Simulation summary

GGA-PBEsol run on monoclinic Ga4AlP3Sb2 (Cm), (010) surface, slab thickness = 8.1 Å finished: surface energy σ = 0.67 J m⁻²
GGA-PBEsol run on LuPdSn (P31m) finished: DOS within ~0.4 eV of E_F = 0.381 states/eV per atom
r2SCAN meta-GGA run on hcp Y, Sc_Y, 1 out of 36 finished: ΔE_sub = 0.14 eV
HSE06 hybrid DFT run on monoclinic YSc3Al2N6 (C2/m), Al_Sc (q = 0) (site 2 of 2), 36-atom supercell finished: calculated largest eigenvalue gap in the neighborhood of the Fermi level = 1.566 eV, calculated energy separation between the highest filled and lowest empty states = 1.566 eV
HSE06 hybrid DFT run on PdNi2Zn3, (110)-cut slab, approximately 8 Å thick finished: calculated energy gap = 0.00 eV
GGA-PBEsol run on orthorhombic BaHfSe3 (Cmcm), (001) surface, slab thickness = 7.8 Å finished: conduction band minimum below the vacuum level = 3.41 eV
HSE06 hybrid DFT run on monoclinic ScO2 (C2/m) finished: a = 6.552 angstrom, b = 3.364 angstrom, unit cell dimension c = 5.741 angstrom
N12 run on YRhSb (F-43m), (110) surface, 6.9 Å film finished: work function Φ = 3.21 eV
HSE06 hybrid DFT run on monoclinic SrMn2F6 (C2/m), (010) surface, slab thickness = 6.1 Å (remark: not the ground state) finished: net magnetization = 1.11 μB per atom
r2SCAN meta-GGA run on orthorhombic InBiTe (Pnma), (010) surface, slab thickness = 6.7 Å finished: mean NN distance = 2.970 angstrom, film thickness measured between the outermost atomic centers = 4.515 angstrom, minimum distance between any two atoms = 2.841 angstrom
GGA-PBEsol run on tetragonal Ni2TlSe2 (I4/mmm), (101) surface, slab thickness = 11.0 Å finished: surface energy σ = 0.47 J m⁻²
rev-vdW-DF2 run on monoclinic In2AlPAs2 (Pm) finished: strong-absorption onset (α = 10 μm⁻¹) = 1.879 eV, reflectivity at 589 nm = 39.79 %, refractive index at 589 nm = 4.229, optical extinction coefficient at a wavelength of 589 nm = 0.867, refractive index at 193 nm = 1.018, optical extinction coefficient at a wavelength of 193 nm = 2.432
PET-OMat-S (machine-learned potential) run on tetragonal Ru2PtNiAl4 (P4/mmm), Li_Ni, 1 out of 4 finished: ΔE_sub = 0.80 eV
PET-OMat-S (machine-learned potential) run on Pb3Cd2S5 (C2/m), Ga substituting for Pb (site 1 of 2), 1 in 9 finished: ΔE_sub = 0.55 eV
r2SCAN meta-GGA run on monoclinic FrVTe2 (C2/c), (001) surface, slab thickness = 11.3 Å finished: maximum spin magnetic moment on a single atom = 2.215 Bohr magnetons
r2SCAN meta-GGA run on chalcopyrite CdGeP2 finished: a = 5.760 angstrom, unit cell dimension c = 10.83 angstrom [experimental value: a = 5.741, c = 10.775 Å (chalcopyrite, 298 K)]
r2SCAN meta-GGA run on Pt2CuZn (I4/mmm), neutral Zn-on-Pt antisite, 32-atom cell, from the pure elements finished: E_f = -0.06 eV
rVV10 run on GeSeTe (P21/m), sheet, 1 layer finished: conduction band minimum below the vacuum level = 4.52 eV
GGA-PBEsol run on orthorhombic Ta5Pd (Cmmm), (010) surface, slab thickness = 20.2 Å finished: surface energy σ = 2.97 J m⁻²
r2SCAN+SOC run on Ti2NbPd (P4/mmm), (110) surface, 9.0 Å film finished: DOS within ~0.2 eV of E_F = 1.264 states/eV per atom
r2SCAN meta-GGA run on monoclinic Ti2NbCo6Pt3 (Pm), Fe_Pt (next to 8 Co, 2 Nb and 2 Ti), 1 out of 6 finished: DOS within ~0.4 eV of E_F = 0.558 states/eV per atom, DOS spin polarization near E_F = -80.27 %, net spin magnetic moment per cell = 11.04 Bohr magnetons, maximum spin magnetic moment on a single atom = 2.373 Bohr magnetons
MACE-MPA-0 (machine-learned potential) run on Zr3Ta4C7 (Cm), Hf substituting for Zr (site 2 of 3), 1 in 9 finished: ΔE_sub = -0.33 eV
optPBE-vdW run on AgGeSiP3 (P1) finished: DOS within ~0.4 eV of E_F = 0.148 states/eV per atom
LDA+SOC run on orthorhombic Hf2N (Pnnm), (001) surface, slab thickness = 8.0 Å finished: work function Φ = 3.53 eV
MS-B86bl run on monoclinic In2Ge2O7 finished: calculated largest eigenvalue gap in the neighborhood of the Fermi level = 2.495 eV, calculated energy separation between the highest filled and lowest empty states = 2.495 eV [experimental value: band gap = 4.43 eV]
AM05 run on TiPtAu (P4/nmm), (100) surface, 10.1 Å film finished: calculated energy gap = 0.00 eV
GGA-PBEsol run on orthorhombic SrCa2Ir (Cmcm), Vac_Ir (q = 0), 24-atom supercell finished: DOS within ~0.4 eV of E_F = 0.587 states/eV per atom
HSE06+D3 run on SbSe2 (C2/m), sheet, 2 layers finished: mean NN distance = 2.493 angstrom, out-of-plane distance between the outermost atoms = 8.550 angstrom, average layer spacing d_avg = 5.411 angstrom
HISS run on monoclinic MgLa2Y (C2/m), (100) surface, slab thickness = 10.5 Å (remark: doubtful) finished: DOS within ~0.2 eV of E_F = 1.000 states/eV per atom
GGA-PBEsol run on tetragonal Ta3Mo5 (P4/mmm), Vac_Ta (q = 0) (site 2 of 2), supercell size: 32 atoms, chemical potential limit: Ta-rich finished: E_f = 4.94 eV
r2SCAN meta-GGA run on orthorhombic Hf2ZnC (Cmcm), (001) surface, slab thickness = 6.7 Å finished: surface energy σ = 1.86 J m⁻²
GGA-PBEsol run on cubic BaInBi4 (F-43m), Mg_In, 1 out of 4 finished: ΔE_sub = 0.29 eV